Compound; Space group; System; Method; Remark; Result
RuNiGaAl; Pmmm; -; LDA; -; average DOS within approximately ±0.4 eV of the Fermi level 0.336 states/eV per atom
NaBa2RuO6; Fm-3m; (110) surface plane, 11.6 Å film; r²SCAN+rVV10; -; "average DOS within approximately ±0.2 eV of the Fermi level 0.391 states/eV per atom; spin polarization P close to the Fermi level 99.36 %; maximum local spin moment 0.696 μB"
Sc2C; P-3m1; -; vdW-DF2; -; average DOS within approximately ±0.4 eV of the Fermi level 0.882 states/eV per atom
Nb3S; C2; Zr substituting for Nb (4-fold site), 1 in 24; PET-MAD-S 1.6 (machine-learned potential); -; substitution energy E_sub -0.38 eV
ZrPbO4; I4_1/a; (110) surface plane, 5.5 Å film; MACE-MPA-0 (machine-learned potential); -; specific surface energy 1.01 J m⁻²
GaAlAsSb; P1; neutral As-on-Al antisite defect (As_Al) (site 1 of 3), 36-atom cell; r²SCAN; -; "average nearest-neighbor outward relaxation at the defect site 0.131 angstrom; max. displacement of host atoms 0.213 angstrom"
B2 RhGa; Pm-3m; -; PBEsol; -; average DOS within approximately ±0.4 eV of the Fermi level 0.449 states/eV per atom
InTeS2; R-3m; (10-10) surface plane, 4.4 Å film; optB86b-vdW; -; vacuum work function 5.32 eV
Heusler NbRu2Al; -; Ti substituting for Al (Ti_Al), 1 in 8; r²SCAN; -; average DOS within approximately ±0.4 eV of the Fermi level 0.222 states/eV per atom
FeAl2; Fd-3m; Sn substituting for Al (Sn_Al) (14-fold site), 1 in 16; PBEsol+DMFT; -; "max. long-lived d moment (PM state) 0.370 μB; largest equal-time local magnetic moment of any d shell 1.705 μB"
Ba3SrNb2O9; P-3m1; As substituting for O (As_O) (6-fold site), 1 in 18; mBEEF; doubtful: it includes the strain energy of another functional's geometry; substitution energy E_sub 6.60 eV
TaGa2Al; -; (100)-oriented film, about 11 Å thick ({110} on the underlying tetragonal axes), with Cd for the outermost Al; r²SCAN; -; average DOS within approximately ±0.2 eV of the Fermi level 0.446 states/eV per atom
CoTe; P4/nmm; Cl substituting for Te (Cl_Te), 1 in 16; LDA; doubtful: it includes the strain energy of another functional's geometry; substitution energy E_sub -0.14 eV
Y2Pt4NiGa3; C222; Si substituting for Ga (Si_Ga) (8-fold site), 1 in 9; r²SCAN; -; average DOS within approximately ±0.4 eV of the Fermi level 0.533 states/eV per atom
Sn3O4; P21/c; sheet, 2 layers; r²SCAN+D3(BJ); -; hole effective mass (harmonic mean over directions) 0.778 m_e
Rh3Sn; Pm-3m; In substituting for Sn (In_Sn), 1 in 8; r²SCAN+SOC; -; substitution energy E_sub 0.31 eV
BaSr2Cu; R3m; neutral Sr-on-Ba antisite, 28-atom cell, from the pure elements; r²SCAN; -; formation energy E_f 0.00 eV
SrHfP2; R3m; (11-20) surface, 5.7 Å film; r²SCAN; -; specific surface energy 1.19 J m⁻²
BaPdInGa; R3m; -; PBEsol; -; "average DOS within approximately ±0.2 eV of the Fermi level 0.720 states/eV per atom; ⟨vF⟩ 4.252 10⁵ m/s"
AgCuIn2Bi2; F222; neutral Ag vacancy defect (Vac_Ag), 36-atom cell; BEEF-vdW; -; average DOS within approximately ±0.4 eV of the Fermi level 0.409 states/eV per atom
MnFeAu8Zn6; I4/mmm; -; PBEsol; -; formation enthalpy -0.13 eV per atom
IrSbS; Pca2_1; (010) surface plane, 18.1 Å film; HSE06; -; calculated smallest valence-to-conduction band gap at the same k-point 1.008 eV
Pb2STe; R3m; (11-20) surface plane, 6.4 Å film; MACE-MPA-0 (machine-learned potential); -; specific surface energy 0.23 J m⁻²
CoGa4Al; I4/mcm; Pb substituting for Al (Pb_Al), 1 in 4; PBEsol; -; substitution energy E_sub 1.56 eV
NbRu2Cu; P4/mmm; -; HSE06; -; average DOS within approximately ±0.4 eV of the Fermi level 0.624 states/eV per atom
Hf6CoIn2; P-62m; -; PBEsol+DMFT; -; "max. long-lived d moment (PM state) 0.075 μB; largest equal-time local magnetic moment of any d shell 1.436 μB; quasiparticle mass enhancement 1.025"
TaPd2Au6; C2/m; (100) surface plane, 11.7 Å film; MS-B86bl; -; vacuum work function 4.55 eV
MgAg5Zn; P4/mmm; neutral Ag-on-Mg antisite defect (Ag_Mg), 28-atom cell; r²SCAN; -; "average nearest-neighbor outward relaxation at the defect site 0.001 angstrom; max. displacement of host atoms 0.003 angstrom"
Pt3Au; P4/mmm; In substituting for Au (In_Au), 25% In; r²SCAN+rVV10; doubtful; average DOS within approximately ±0.4 eV of the Fermi level 1.050 states/eV per atom
CaY2Se4; Imma; P substituting for Se (P_Se) (4-fold site), 1 in 32; r²SCAN; -; "net spin magnetisation per cell 1 μB; maximum local spin moment 0.540 μB"
Ba3Mg3Au6Zn2Cd; C2; -; SG4; doubtful: it includes the strain energy of another functional's geometry; formation enthalpy -0.48 eV per atom
Hf2CN4; P-3m1; Sn substituting for Hf, 1 in 8; r²SCAN; -; "a-axis length 3.513 angstrom; cell parameter along the c axis 8.105 angstrom; mean dopant-site bond length (CN = 4) 2.084 angstrom; change in average atomic volume 0.697 %"